Simulation summary

ωB97M-V//r2SCAN+rVV10 run on amorphous SiO2 with 4.1 OH per nm², bis(acetylacetonato)dicarbonylruthenium adsorbed, 1.45 nm² cell (remark: not checked against measurements; one patch of a glass that a learned potential made; the slab has a lower form) finished: adsorption energy of the intact molecule, negative when bound = -1.39 eV
r2SCAN+rVV10 run on clean Cu(111) surface, bis(ethylcyclopentadienyl)ruthenium adsorbed on a full inhibitor layer of 3-hexyne (bound by hexyne → C6H9* + ½ H2; 2.7 per nm²), less one molecule per cell,, surface cell area 1.48 nm² (remark: not checked against measurements) finished: adsorption energy of the intact molecule, negative when bound = -1.04 eV